Computed values

substitutional Nb at the Rh site of the Σ5 (310)[001] symmetric tilt grain boundary in CsCl-type RhAl, Rh substitutional site, 2.1 Å off the boundary plane, 1 solute/0.84 nm² by r²SCAN (remark: not checked against measurements) => segregation energy from a substitutional site in bulk RhAl (negative if bound) -0.49 eV